DFT results

When Ca₂SbH [Cmcm] is calculated with r²SCAN, the K0 is 41 GPa.
When bismuth nickelate (BiNiO₃) [P2₁/c] is calculated with r²SCAN, the K0 is 148 GPa.
When K2Cu9CdV6O26 [Pm] is calculated with r²SCAN+U, the K0 is 97 GPa.
When ZnInAlS₄ [I4̄] is calculated with r²SCAN, the K0 is 45 GPa.